Cr2 Mn1 O8 Sr1 (P-3), W-for-Cr substitution, 1 in 6
functional: r2SCAN meta-GGA
remark: not the ground state
unit cell dimension a: 5.504 angstrom
c: 6.829 angstrom
⟨dNN⟩ (dopant site, 4-fold coordination): 1.778 angstrom
ΔV_atom/V_atom: 1.837 %